Simulation summary

Q: What does r2SCAN meta-GGA give for Ba<sub>2</sub>AgGeSi<sub>2</sub> (Fmmm)?
A: The calculated VBM–CBM gap is 0.00 eV.

Q: What does r2SCAN meta-GGA give for MgZnSeS (P3m1)?
A: The average Mg Bader charge is 1.67 e, the average Zn Bader charge is 0.87 e, the average Se Bader charge is -1.05 e and the average S Bader charge is -1.50 e.

Q: What does r2SCAN meta-GGA give for LiLa<sub>2</sub>MnSe<sub>5</sub> (Cmc2<sub>1</sub>)?
A: The enthalpy of formation is -1.77 eV per atom.

Task: estimate the r²SCAN+rVV10 result for RbPbAuS<sub>2</sub> (Cmme).
Answer: energy offset between the first and second valence bands 0.74 eV

Q: What does HSE06 hybrid DFT give for K<sub>4</sub>HgSb<sub>2</sub> (R-3m)?
A: The calculated VBM–CBM gap is 1.52 eV.

Q: What does r²SCAN+rVV10 give for iridium-193 Mössbauer spectra of SrCaIrGa (R3m)?
A: The Ir Mössbauer isomer shift with respect to iridium metal is 1.32 mm/s.

Task: estimate the HSE06 hybrid DFT result for Ca<sub>2</sub>CuO<sub>3</sub> (Immm).
Answer: calculated direct band gap 3.68 eV

Q: What does r2SCAN meta-GGA give for Na<sub>3</sub>BP<sub>2</sub> (P2<sub>1</sub>/c)?
A: The B–P nearest-neighbor distance is 1.77 Å, the Na–B nearest-neighbor distance is 2.81 Å and the Na–P nearest-neighbor distance is 2.81 Å.